First-principles data

Formula  Space group  Method  Result
Ag  -  r2SCAN meta-GGA  E_f 0.0 eV per atom
Sr₆Y₂Al₄O₁₅  P2/c, monoclinic  r2SCAN meta-GGA  electronic contribution to the dielectric constant from r2SCAN 3.28
TiCoPt  Pmmn, orthorhombic  r2SCAN meta-GGA  magnetic moment per atom 0.0 μ_B/atom
HfSbTe  Immm  HSE06 hybrid DFT  E_f -0.8 eV per atom